DFT results

| Crystal | Space group | System | Method | Remark | Result |
|---|---|---|---|---|---|
| GeSiO4 | P1 | C2 configuration, 75% heteroatomic pairs | DFT (PBE) | doubtful | mean distance to the nearest neighbour 1.669 Å |
| ZnSnPbCl6 | P312 | keeping the CdSnPbCl6 lattice | DFT (PBEsol) | - | mean distance to the nearest neighbour 2.614 Å; mean distance from the Zn site to its 6 nearest neighbours 2.530 Å |
| HfZr2TiO8 | P2/m | +2% biaxial strain in the (001) plane, other dimensions held | r2SCAN meta-GGA | - | mean distance to the nearest neighbour 2.064 Å; shortest distance from Hf to its first shell of neighbours 2.105 Å; longest distance from Hf to its first shell of neighbours 2.121 Å |
| Ti3V2CN4 | R3m | +1.8% shear strain between [0001] and [1-100] | DFT (PBEsol) | - | mean distance to the nearest neighbour 2.054 Å; shortest distance from Ti to its first shell of neighbours 2.055 Å; longest distance from Ti to its first shell of neighbours 2.125 Å |
| In2ClBr | - | sheet, +2% biaxial strain in its plane | r2SCAN meta-GGA | - | mean distance to the nearest neighbour 2.847 Å; height between the outermost atoms 3.433 Å; shortest distance from Cl to its first shell of neighbours 2.803 Å; longest distance from Cl to its first shell of neighbours 3.278 Å |
| LaPb3 | Pm-3m | keeping the LaSn3 lattice | DFT (PBEsol) | - | mean distance to the nearest neighbour 3.342 Å; mean distance from the Pb site to its 12 nearest neighbours 3.342 Å |
| Au4AgPdSn2 | R3m | keeping the Ni4AgPdSn2 lattice | DFT (PBEsol) | - | mean distance to the nearest neighbour 2.615 Å; mean distance from the Au site to its first shell of neighbours 2.738 Å |
| Mg2Zn2S3Se | P3m1 | on the lattice of Cd2Zn2S3Se | DFT (PBEsol) | - | mean distance to the nearest neighbour 2.424 Å; mean distance from the Mg site to its 4 nearest neighbours 2.493 Å |